Ti$_5$Si$_4$(201) surface in P4$_1$2$_1$2 by r2SCAN => work function 4.18 eV
LaPt5 in P6/mmm, (11-21) surface by r2SCAN => work function 4.61 eV